DFT results

Compound, Case, Functional, Remark, "Interfacial Hf–Rh contact density (Hf in the film, Rh in the electrode) [per nm²]", Shortest contact distance between film Hf and electrode Rh atoms [Å], Average Hf(film)–Rh(electrode) bond length [Å]
ferroelectric orthorhombic (Pca2_1) Hf0.5Zr0.5O2(111) sandwiched between short-circuited Rh(111) electrodes, "6 cation planes thick, ordered alloy, fcc Rh strained to fit the film, abrupt single-domain model, polarization counted from cubic fluorite, with 1 O added for each outermost cation at its top interface, polarized away from the top interface, at the interface that the polarization points toward", r2SCAN+rVV10, not checked against measurements, 13.3, 2.93, 3.28